First-principles data

Compound & Symmetry & Functional & Remark & Calculated VBM–CBM gap [eV] \\
\hline
monoclinic Cu$_{2}$SiTe$_{3}$ & #9 & HSE06 & - & 0.87 \\
orthorhombic Sc$_{4}$GeTe$_{3}$ & #65 & HSE06 & - & 0.00 \\
tetragonal BaCu$_{16}$Cd$_{7}$Sn$_{8}$S$_{32}$ & #121 & r2SCANh & - & 1.00 \\
Sr4Hf3SnO12 & P-1 & an optimally tuned hybrid with spin-orbit coupling & - & 6.79 \\
SrSc2S4 & Pnma & DD-r2SCANH with spin-orbit coupling & - & 2.66 \\
Ca3Al8OsO16 & P1 & HSE06 & - & 2.21 \\
Fe4Ti2O9 & Cc & HSE06 & - & 1.10 \\
Er2GeS & I41/amd & HSE06 & 4f levels left out & 0.00 \\